First-principles data

Q: What does DFT-r2SCAN give for Sr2PtAuIn12 (I4/mmm)?
A: The V/N is 26.4 A^3/atom.